| crystal | symmetry | case | functional | remark | work function Φ [eV] | experiment |
|---|---|---|---|---|---|---|
| cubic SrIrSi (001) | P2_13, No. 198 | 12.9 Å film | HSEsol | - | 2.92 | - |
| tetragonal ZrCo4P2 (001) | P4_2/mnm, No. 136 | 5.2 Å film | HSE | doubtful | 4.32 | - |
| tetragonal Ti3InAl2 (110) | P4/mmm, No. 123 | 8.1 Å film | vdW-DF3-opt1 | - | 4.22 | - |
| hexagonal Mn2ZnC (10-10) | P6_3/mmc, No. 194 | 9.7 Å film | GGA-PBEsol | - | 3.98 | - |
| tetragonal Nb5W4Mo (110) | P4/mmm, No. 123 | 4.5 Å film | HSE | - | 4.52 | - |
| monoclinic CuGe2P3 (010) | Cc, No. 9 | 11.3 Å film | r²SCAN | - | 4.79 | - |
| BaAsF | Cmcm | (110) surface, 8.5 Å film | MS-PBEl | doubtful | 1.90 | - |
| Mg4GaSn | - | slab cut parallel to the (101) plane, about 11 Å thick ({111} on the underlying cubic axes) | r²SCAN | - | 3.71 | - |
| hcp tin (0001) | P6_3/mmc, No. 194 | 16.0 Å film | HSE | - | 4.29 | Sn (phase not stated): work function 4.4 eV (value at 0 K) |
| rhombohedral BaRhAg2In4 (11-20) | R-3m, No. 166 | 6.9 Å film | GGA-PBEsol | - | 3.89 | - |
| orthorhombic Zr2BN (001) | Cmcm, No. 63 | 9.5 Å film | HSE12s | - | 3.21 | - |
| tetragonal ZrTiZnGa (100) | I-4m2, No. 119 | 8.3 Å film | HSE | - | 3.97 | - |
| cubic NiSeS (001) | P2_13, No. 198 | 14.2 Å film | optB86b-vdW | - | 5.07 | - |
| tetragonal Ni8Te (001) | I4/mmm, No. 139 | 7.2 Å film | r²SCAN | - | 4.75 | - |
| rhombohedral Ru2Ir2CuAl3 (10-10) | R-3m, No. 166 | 4.9 Å film | HSE | - | 4.88 | - |
| trigonal Mg6Ir2Rh (0001) | P-3m1, No. 164 | 8.4 Å film | r²SCAN | - | 3.23 | - |